First-principles data

| Compound | Theory | ΔE relative to the MoSi₂-type structure [meV atom⁻¹] |
|---|---|---|
| beta-tungsten silicide | MACE-MPA-0 (machine-learned potential) | 72.00 |